DFT results

We ran ωB97X-D3(BJ) on the activated complex in the gas-phase protolytic reaction between Hf(CH3O)2(OH)2 and H2O that yields Hf(CH3O)(OH)3 and CH3OH (on the S = 0 spin surface) and found that its abs(ν_imag) is 799 1/cm and its net Hirshfeld charge on the first reactant moiety is 0.03 e.
We ran ωB97X-D3(BJ) on the transition state of the gas-phase abstraction SiH(N(CH3)2)3 + H → SiH(N(CH2)(CH3))(N(CH3)2)2 + H2 (on the doublet potential energy surface) and found that its abs(ν_imag) is 1141 1/cm, its net Hirshfeld charge on the first reactant moiety is 0.07 e and its integrated spin density on the atoms of reactant 1 is 0.50.
When the transition state of the gas-phase abstraction Mo((CH3)3CN)2Cl2 + OH → Mo(CH3C(CH2)(CH3)N)((CH3)3CN)Cl2 + H2O (on the doublet potential energy surface) is calculated with ωB97X-D3(BJ), the abs(ν_imag) is 1124 1/cm, the net Hirshfeld charge on the first reactant moiety is 0.11 e and the integrated spin density on the atoms of reactant 1 is 0.41.
We ran B3LYP-D4/C-PCM on the 1st TS of Ga-O scission in Ga2O3 wet etching (etchant HF, water solvent, cluster model GaF2(H2O)-OGa(OH)2(H2O)) (3 further explicit waters, etchant at 1 mol/L, a path on which the metal first binds the new group; at this point: Ga-F forms and H transfer) and found that its magnitude of the unstable-mode frequency is 56 1/cm and its entering group–reaction centre–leaving group angle is 89 degrees.
We ran B3LYP-D4/C-PCM on the 1st TS of Ga-O scission in Ga2O3 wet etching (etchant HCl, water solvent, cluster model Ga(OH)F(H2O)-OGa(OH)2(H2O)) (3 further explicit waters, etchant at 1 mol/L, its parts already together, a path on which the metal first binds the new group; at this point: Ga-Cl forms) and found that its magnitude of the unstable-mode frequency is 60 1/cm and its entering group–reaction centre–leaving group angle is 75 degrees.
When the transition state of the gas-phase reaction Hf(CH3O)(MeCp)2(CH3) + cyclo[NHSiH2NHSiH2] → Hf(NHSiH2NHSiH2(cyclo[C(CH3)CHCHCHCH]))(CH3O)(MeCp)(CH3) (singlet path; second reactant: a molecular model of a silazane ring of two Si; surface modeled: silicon nitride) is calculated with ωB97X-D3(BJ) (remark: another of the model's groups binds in the highest saddle, which may lie too low), the abs(ν_imag) is 82 1/cm, the Hf···Si separation in the additional bonding contact between the reactants is 2.98 Å, the Mayer bond order of the extra hafnium–silicon bond connecting the two reactant fragments is 0.20, the Hf···H separation in the additional bonding contact between the reactants is 2.20 Å, the Mayer bond order of the extra hafnium–hydrogen bond connecting the two reactant fragments is 0.21 and the C···Si separation in the additional bonding contact between the reactants is 2.57 Å.
When the transition state of the gas-phase ligand exchange Co(Me-amd)2 + Al(CH3)3 → Co(Me-amd)(CH3) + Al(Me-amd)(CH3)2 (quartet path, step 1 of 2; Me-amd: N,N'-dimethylacetamidinate) is calculated with ωB97X-D3(BJ), the abs(ν_imag) is 98 1/cm, the Co···Al separation in the additional bonding contact between the reactants is 2.62 Å, the Mayer bond order of the extra cobalt–aluminum bond connecting the two reactant fragments is 0.16, the Co···C separation in the additional bonding contact between the reactants is 2.65 Å, the Mayer bond order of the extra cobalt–carbon bond connecting the two reactant fragments is 0.17 and the net Hirshfeld charge on the first reactant moiety is 0.22 e.
When the transition state of the gas-phase reaction Mo(MeCp)(CO)(NO) + Si(OH)3(Si(OH)3) → Mo(Si(OH)3)2(MeCp)(CO)(NO) (singlet path; second reactant: a molecular model of an oxygen vacancy, which is an Si-Si bond; surface modeled: silica) is calculated with ωB97X-D3(BJ) (remark: another of the model's groups binds in the highest saddle, which may lie too low), the abs(ν_imag) is 149 1/cm, the Mo···O separation in the additional bonding contact between the reactants is 2.55 Å, the Mayer bond order of the extra molybdenum–oxygen bond connecting the two reactant fragments is 0.22 and the net Hirshfeld charge on the first reactant moiety is 0.03 e.
We ran ωB97X-D3(BJ) on the transition state of the gas-phase abstraction Si(OCH3)4 + CH3 → Si(OCH2)(OCH3)3 + CH4 (doublet path) and found that its abs(ν_imag) is 1798 1/cm, its net Hirshfeld charge on the first reactant moiety is 0.03 e and its integrated spin density on the atoms of reactant 1 is 0.48.
We ran ωB97X-D3(BJ) on the transition state of the gas-phase abstraction Ru(CH2CHCH2)2(cod) + H → Ru(cyclo[CH2CH2CHCHCH2CHCHCH])(CH2CHCH2)2 + H2 (doublet path; cod: 1,5-cyclooctadiene) and found that its abs(ν_imag) is 1330 1/cm, its net Hirshfeld charge on the first reactant moiety is 0.05 e and its integrated spin density on the atoms of reactant 1 is 0.52.
When the transition state of the gas-phase silylation Ir(hfac)(CO)2 + SiH4 → Ir(SiH3)(CO)2 + Hhfac (singlet path, step 2 of 2; Hhfac: hexafluoroacetylacetone (enol), hfac: hexafluoroacetylacetonate) is calculated with ωB97X-D3(BJ), the abs(ν_imag) is 79 1/cm, the Ir···H separation in the additional bonding contact between the reactants is 1.59 Å, the Mayer bond order of the extra iridium–hydrogen bond connecting the two reactant fragments is 0.81 and the net Hirshfeld charge on the first reactant moiety is 0.02 e.
We ran B3LYP-D4/C-PCM on the third transition state in the aqueous cleavage of the Ga-Sb bond of Ga(OH)2(H2O)-SbH2 (a cluster model of GaSb) by H3PO4 (3 further explicit waters, etchant at 1 mol/L, a path on which the metal first binds the new group; at this point: Ga-Sb breaks) (remark: the vibrations don't confirm a saddle) and found that its magnitude of the unstable-mode frequency is 14 1/cm.
When the transition state of the gas-phase reaction CoCp2 + C6H5OH → Co(OC6H5)Cp + CpH (quartet path; second reactant: a molecular model of a phenolic hydroxyl; surface modeled: an oxidised carbon mask, or a resist) is calculated with ωB97X-D3(BJ), the abs(ν_imag) is 1126 1/cm, the net Hirshfeld charge on the first reactant moiety is 0.12 e and the integrated spin density on the atoms of reactant 1 is 2.92.
We ran ωB97X-D3(BJ) on the transition state of the gas-phase ligand exchange HfH3(CH3O) + AlH3 → HfH4 + AlH2(CH3O) (singlet path) and found that its abs(ν_imag) is 304 1/cm, its Hf···Al separation in the additional bonding contact between the reactants is 2.81 Å, its Mayer bond order of the extra hafnium–aluminum bond connecting the two reactant fragments is 0.31, its H···Al separation in the additional bonding contact between the reactants is 1.68 Å, its Mayer bond order of the extra hydrogen–aluminum bond connecting the two reactant fragments is 0.58 and its net Hirshfeld charge on the first reactant moiety is 0.11 e.
When the transition state of the gas-phase abstraction Ni(tmeda)Cl2 + F → Ni(CH3N(CH2)CH2CH2N(CH3)CH3)Cl2 + HF (doublet path; tmeda: tetramethylethylenediamine) is calculated with ωB97X-D3(BJ) (remark: spin-contaminated), the abs(ν_imag) is 106 1/cm, the Ni···F separation in the additional bonding contact between the reactants is 1.85 Å, the Mayer bond order of the extra nickel–fluorine bond connecting the two reactant fragments is 0.60, the net Hirshfeld charge on the first reactant moiety is 0.30 e and the integrated spin density on the atoms of reactant 1 is 0.97.
We ran ωB97X-D3(BJ) on the oxidative addition (OA) saddle point of the gas-phase reaction RhH(PF3)3 + H2 → RhH3(PF3)3 (elementary reaction 2 of 2 in the spin-singlet route) and found that its abs(ν_imag) is 837 1/cm and its net Hirshfeld charge on the first reactant moiety is 0.05 e.
We ran ωB97X-D3(BJ) on the activated complex in the gas-phase protolytic reaction between GaH2(CH3) and H2 that yields GaH3 and CH4 (on the S = 0 spin surface) and found that its abs(ν_imag) is 1522 1/cm, its Ga···H separation in the additional bonding contact between the reactants is 1.67 Å, its Mayer bond order of the extra gallium–hydrogen bond connecting the two reactant fragments is 0.32 and its net Hirshfeld charge on the first reactant moiety is 0.01 e.
When the gas-phase protolysis transition state [IrCl3···(CH3)3CNH2]‡ leading to Ir((CH3)3CNH)Cl2 + HCl (on the S = 0 spin surface) is calculated with ωB97X-D3(BJ), the abs(ν_imag) is 241 1/cm and the net Hirshfeld charge on the first reactant moiety is -0.10 e.
We ran ωB97X-D3(BJ) on the transition state of the gas-phase reaction Hf(MeCp)2(CH3)2 + Si(OH)(CH3)(OSiH3)2 → Hf(OSi(CH3)(OSiH3)2)(MeCp)(CH3)2 + MeCpH (singlet path; second reactant: a molecular model of a silanol beside a methyl; surface modeled: a low-k organosilicate; MeCpH: 1-methylcyclopentadiene) and found that its abs(ν_imag) is 1251 1/cm and its net Hirshfeld charge on the first reactant moiety is 0.07 e.
We ran ωB97X-D3(BJ) on the transition state of the gas-phase ligand exchange MoH2(EtCp)2 + SiH3N(CH3)2 → MoH(N(CH3)2)(EtCp)2 + SiH4 (on the S = 0 spin surface) and found that its abs(ν_imag) is 237 1/cm, its Mo···Si separation in the additional bonding contact between the reactants is 3.18 Å, its Mayer bond order of the extra molybdenum–silicon bond connecting the two reactant fragments is 0.16 and its net Hirshfeld charge on the first reactant moiety is 0.23 e.
When the activated complex in the gas-phase protolytic reaction between SnH3(CH3) and H2 that yields SnH4 and CH4 (on the S = 0 spin surface) is calculated with ωB97X-D3(BJ), the abs(ν_imag) is 2016 1/cm, the Sn···H separation in the additional bonding contact between the reactants is 1.92 Å, the Mayer bond order of the extra tin–hydrogen bond connecting the two reactant fragments is 0.28 and the net Hirshfeld charge on the first reactant moiety is 0.11 e.
We ran ωB97X-D3(BJ) on the transition state for the gas-phase ligand-exchange reaction Si(CH3)(OCH3)3 + Al(CH3)3 → Si(CH3)2(OCH3)2 + Al(CH3O)(CH3)2 (on the S = 0 spin surface) and found that its abs(ν_imag) is 116 1/cm, its Si···Al separation in the additional bonding contact between the reactants is 2.81 Å, its Mayer bond order of the extra silicon–aluminum bond connecting the two reactant fragments is 0.13 and its net Hirshfeld charge on the first reactant moiety is -0.02 e.
We ran B3LYP-D4/C-PCM on TS2 for aqueous Si–N hydrolysis of Si(NH2)3-N(CH3)SiH3 (SiCN cluster model) by H2O (3 further explicit waters, in pure water, associative path; at this point: H transfer) and found that its magnitude of the unstable-mode frequency is 1009 1/cm.
We ran ωB97X-D3(BJ) on the activated complex in the gas-phase protolytic reaction between SiF4 and CH3CH(CH3)OH that yields SiF3OCH(CH3)2 and HF (on the S = 0 spin surface) and found that its abs(ν_imag) is 790 1/cm and its net Hirshfeld charge on the first reactant moiety is -0.24 e.
When the transition state for the gas-phase ligand-exchange reaction SiF(CH3)3 + Al(CH3)3 → Si(CH3)4 + Al(CH3)2F (on the S = 0 spin surface) is calculated with ωB97X-D3(BJ), the abs(ν_imag) is 251 1/cm and the net Hirshfeld charge on the first reactant moiety is 0.06 e.
When the transition state of the gas-phase ligand exchange Ni(CH2CHCH2)Cp + SiH(CH3)3 → NiHCp + Si(CH2CHCH2)(CH3)3 (on the S = 0 spin surface) is calculated with ωB97X-D3(BJ), the abs(ν_imag) is 135 1/cm, the Ni···Si separation in the additional bonding contact between the reactants is 2.41 Å, the Mayer bond order of the extra nickel–silicon bond connecting the two reactant fragments is 0.41 and the net Hirshfeld charge on the first reactant moiety is 0.00 e.
When the transition state of the gas-phase protolysis Nb((CH3)3CN)(N(CH3)2)3 + (CH3)2NNH2 → Nb(CH3N(CH3)NH)((CH3)3CN)(N(CH3)2)2 + HN(CH3)2 (on the S = 0 spin surface) is calculated with ωB97X-D3(BJ), the abs(ν_imag) is 1034 1/cm and the net Hirshfeld charge on the first reactant moiety is -0.06 e.
We ran B3LYP-D4/C-PCM on the second activated complex formed as HCl splits the indium–nitrogen bond of In(OH)2(H2O)-NH2 (a cluster mimicking InN) in aqueous solution (3 further explicit waters, etchant at 1 mol/L, its parts already together, a path on which the metal first binds the new group; at this point: In-N breaks) and found that its magnitude of the unstable-mode frequency is 111 1/cm.
We ran ωB97X-D3(BJ) on the transition state of the gas-phase ligand exchange MoH2(EtCp)2 + AlH3 → MoH3(EtCp) + AlH2(EtCp) (elementary reaction 1 of 2 in the spin-singlet route) and found that its abs(ν_imag) is 378 1/cm, its Mo···Al separation in the additional bonding contact between the reactants is 3.07 Å, its Mayer bond order of the extra molybdenum–aluminum bond connecting the two reactant fragments is 0.22 and its net Hirshfeld charge on the first reactant moiety is 0.25 e.
We ran ωB97X-D3(BJ) on the transition state of the gas-phase protolysis SiH(OCH3)3 + H2 → SiH2(OCH3)2 + CH3OH (singlet path) and found that its abs(ν_imag) is 1141 1/cm, its Si···H separation in the additional bonding contact between the reactants is 1.92 Å, its Mayer bond order of the extra silicon–hydrogen bond connecting the two reactant fragments is 0.15 and its net Hirshfeld charge on the first reactant moiety is -0.01 e.
When the transition state for the gas-phase ligand-exchange reaction HfF4 + SnCl4 → HfClF3 + SnCl3F (elementary reaction 1 of 2 in the spin-singlet route) is calculated with ωB97X-D3(BJ), the abs(ν_imag) is 27 1/cm and the net Hirshfeld charge on the first reactant moiety is -0.08 e.
When the first transition state in the aqueous cleavage of the Hf-O bond of Hf(OH)3-OTi(OH)3 (a cluster model of doped or mixed HfO2) by HF with H3O⁺ (3 further explicit waters, etchant at 1 mol/L, its parts already together, a path on which the metal first binds the new group; at this point: Hf-F forms) is calculated with B3LYP-D4/C-PCM, the magnitude of the unstable-mode frequency is 109 1/cm and the entering group–reaction centre–leaving group angle is 78 degrees.